Crystal & Space group & System & Theory & Remark & Result \\
\hline
α-Al2O3 & R-3c & Ge on Al's site next to interstitial H, charge 0, C3 symmetry & RPBE at r²SCAN's lattice & - & H–Ge bond length at the defect 1.501 Å \\
diamond-cubic germanium & Fd-3m & interstitial H atom, experimental lattice constants, q = -1, C_3v point group & RPBE & the cell may be too small & bond length r(H–Ge) at the defect centre (64-site cell, one-point Brillouin-zone sampling) 1.668 Å \\
zinc blende SiGe & - & pair made of an interstitial H atom and an interstitial F atom, ordered alloy, charge state 0, C_3v symmetry & r2SCAN meta-GGA & - & bond length r(H–Ge) at the defect centre (64-site cell, one-point Brillouin-zone sampling) 1.575 Å; bond length r(F–Si) at the defect centre (64-site cell, one-point Brillouin-zone sampling) 1.701 Å; net spin magnetic moment 0 μ_B \\